DFT results

* otherwise clean AlN(10-10) surface, reaction Ga(CH3)3(g) + NH2* → NH(Ga(CH3)2)* + CH4(g) (exchange with a surface group; the two bonds swap partners) at a surface Al atom, neighbouring N capped by H, 1.23 nm² simulation cell: r²SCAN+rVV10 (remark: the reference surface relaxed to a lower form; the surface rearranged as it relaxed) ZPE shift of the initial-state adsorption energy (before reaction) 0.06 eV
* a-InGaZnO4 with 6.9 OH/nm², reaction O-SiH2Cl* + H2O → O-SiH2(OH)* + HCl (co-reactant's ligand exchange; following O-H* + SiH2Cl2 → O-SiH2Cl* + HCl; the grafted Si is bonded to one O of the surface), 1.16 nm² surface cell: r²SCAN+rVV10 (remark: one patch of a glass that a learned potential made) ZPE shift of the initial-state adsorption energy (before reaction) 0.12 eV
* otherwise H-covered Si(110), reaction Ge2H6(g) → GeH3* + GeH3* (dissociative adsorption) at two top atoms that face each other across a trough (bare Si and bare Si), 1.25 nm² cell: r²SCAN+rVV10 ZPE shift of the initial-state adsorption energy (before reaction) 0.01 eV, change in the product's energy relative to the separated reactants on including ZPE 0.06 eV
* β-ZrF4(100), ligand transfer F* + Zn(C2H5)2 → C2H5* + ZnF(C2H5), which hands C2H5 to a top Zr atom (originally bonded to 6 F), 1.54 nm² cell: r²SCAN+rVV10 zero-point energy change upon adsorption prior to reaction 0.05 eV, zero-point energy correction to the reaction energy, from separated reactants to separated products -0.01 eV
* InN(10-10) surface without adsorbates, reaction Zn(C2H5)2(g) → ZnC2H5* + C2H5* (dissociative adsorption; ZnC2H5 goes to the N atom and C2H5 to the In atom) at two bonded surface atoms (bare In and bare N), 1.61 nm² surface cell: r²SCAN+rVV10 ZPE shift of the initial-state adsorption energy (before reaction) -0.04 eV, change in the product's energy relative to the separated reactants on including ZPE 0.03 eV
* clean wurtzite ZnO(10-10) surface, reaction ZrCp(NMe2)3 → Zr(C5H5)(NMe2)2* + NMe2* (dissociative adsorption), 1.34 nm² surface cell: r²SCAN+rVV10 ZPE shift of the initial-state adsorption energy (before reaction) 0.05 eV, change in the product's energy relative to the separated reactants on including ZPE -0.03 eV
* GaN(10-10) surface with one NH2 on every surface Ga atom and one H on every surface N atom, etch step *Ga + *NH2 + HF(g) → *Ga-F + NH3(g) (HF turning NH2 into NH3; once the site has reacted with 1 HF), 0.99 nm² surface cell: r²SCAN+rVV10 zero-point energy term in the adsorption energy of the pre-reaction complex 0.07 eV, zero-point energy correction to the reaction energy from separated reactants to separated products -0.02 eV
* a-Ta2O5 with 4.7 OH/nm², reaction O-Ti(NMe2)3* + H2O → O-Ti(NMe2)2(OH)* + HNMe2 (co-reactant's ligand exchange; following O-H* + Ti(NMe2)4 → O-Ti(NMe2)3* + HNMe2; the grafted Ti is bonded to two O and one OH of the surface), 1.27 nm² surface cell: r²SCAN+rVV10 (remark: one patch of a glass that a learned potential made) ZPE shift of the initial-state adsorption energy (before reaction) 0.11 eV
* amorphous Si3N4 with 4.3 NH2 and 4.3 NH per nm², etch step (*N)SiF3 + H2O(g) → *NH + SiF3(OH)(g) (H2O breaking the last Si-N back bond; once the site has reacted with 2 HF), at the Si that starts bonded to F at 1.57, F at 1.58, F at 1.59 and N at 1.68 Å, whose 1.68 Å bond breaks, 1.16 nm² cell: r²SCAN+rVV10 (remark: one patch of a glass that a learned potential made; one site of one small amorphous model; the reference surface relaxed to a lower form; the surface is metastable, as it has a lower form) zero-point energy term in the adsorption energy of the pre-reaction complex 0.09 eV
* α-AlF3(01-12) at its fivefold site, ligand transfer F* + NbCl5 → Cl* + NbFCl4, which hands Cl to a top Al atom (originally bonded to 5 F), 1.92 nm² cell: r²SCAN+rVV10 zero-point energy change upon adsorption prior to reaction 0.03 eV
* adsorbate-free rutile-type SnO2(110), ligand transfer O* + NbF5 → O-NbF4* + F*, which hands F to a top Sn atom (originally bonded to 5 O), 1.29 nm² surface cell: r²SCAN+rVV10 (remark: sensitive to the slab's thickness) zero-point energy change upon adsorption prior to reaction 0.05 eV